the aqueous oxidation of the Si-Ge bond of SiH(OH)2-GeH3 (a cluster model of SiGe) by HO2⁻, 3 further explicit waters, etchant at 1 mol/L, multistep oxidation / r²SCAN-D4/SMD//B3LYP-D4 (remark: this method missed its lab check; the change with temperature is unreliable; ωB97M-V's barriers for Ge and SiGe are far above those from measured etch rates) / per-bond log10 TST rate (rate in s⁻¹) for 1 M etchant at T = 80 °C 8.0
gas-phase dissociative electron attachment e⁻ + RhCp(C2H4)(CO) → RhCp(CO)⁻ + C2H4 / ωB97M-V//ωB97X-D3(BJ) (remark: not checked against measurements) / thermochemical reaction threshold ΔE(0 K) 0.44 eV